Calculations on TiRuAl2 [F-43m, #216] (under 8 GPa pressure) with PET-OMat-S (machine-learned potential) (remark: without LO-TO splitting) yield a highest phonon wavenumber at q = 0 (without LO–TO splitting) of 387 cm-1.

Calculations on Cd2SiGePAs3 [P1, #1] (using the Zn2SiGePAs3 cell parameters) with HSE06 hybrid DFT yield a computed direct gap Eg,dir of 1.946 eV.

Calculations on ScTaAl4 [F-43m, #216] with vdW-DF-cx (remark: without LO-TO splitting) yield a highest phonon wavenumber at q = 0 (without LO–TO splitting) of 531 cm-1.

With DFT (PBEsol), we obtain for Sc2Nb2O7 [C2/m] a bulk modulus of 135 GPa.

With r²SCAN+rVV10, we obtain for Ca2Rh3Ni [R-3m, #166] a density of states within about 0.2 eV of the Fermi energy of 0.807 states/eV per atom.

Calculations on B2NP [Pmn21, #31] (-2.25% uniaxial deformation along [010], cell otherwise fixed) with DFT (PBEsol) yield an elastic strain energy of 8.535 meV/atom and a uniaxial stress σ (positive in tension) of -14.19 GPa.

Calculations on ferroelectric lithium metatantalate [R3c, #161] (+3% uniaxial deformation along [0001], cell otherwise fixed) with DFT (PBEsol) yield a lowest zone-centre optic mode frequency (negative when imaginary) of 137.9 cm-1.

With PBEsol0, we obtain for Cu3InRh2O6 [C2/m, #12] a computed band gap Eg of 3.0 eV.

With HSE06 hybrid DFT, we obtain for ZnAlAsTe [R3m] a V/N of 26 Å³/atom.

With PBEsol+SOC, we obtain for WAu5 [P2/m] a density of states within about 0.4 eV of the Fermi energy of 0.828 states/eV per atom.

Calculations on Sr2Au2AsPO8 [Amm2, #38] with WC yield a formation energy of -1.8 eV/atom.

Calculations on AgLiHgSiSe4 [I-4, #82] with HSE06 hybrid DFT (remark: without LO-TO splitting) yield a highest phonon wavenumber at q = 0 (without LO–TO splitting) of 431 cm-1.

Calculations on ZrTiTe4 [P2/m, #10] (shear strain of +5.4% between the [010] and [100] directions) with HSEsol yield a density of states within about 0.2 eV of the Fermi energy of 0.230 states/eV per atom.

Calculations on Li2HfCl6 [R-3] with rev-vdW-DF2 yield a V/N of 22 Å³/atom.

Calculations on PbSn [R-3m, #166] (-3% uniaxial deformation along [1-100], cell otherwise fixed) with r2SCAN meta-GGA yield a density of states within about 0.2 eV of the Fermi energy of 0.152 states/eV per atom, an elastic strain energy of 6.341 meV/atom and a uniaxial stress σ (positive in tension) of -1.801 GPa.

With DFT (PBEsol), we obtain for Sn4As7N [R3, #146] a lowest zone-centre optic mode frequency (negative when imaginary) of 30.13 cm-1.